Formula, Space group, Method, r2SCAN-calculated ε_inf
RbPaS3, Pm-3m, r2SCAN meta-GGA, 7.22
Pb2AlBr7, P31m, r2SCAN meta-GGA, 3.68
LaH2I, P-3m1, r2SCAN meta-GGA, 5.21
B-type AlP3O9, P21/c, r2SCAN meta-GGA, 2.22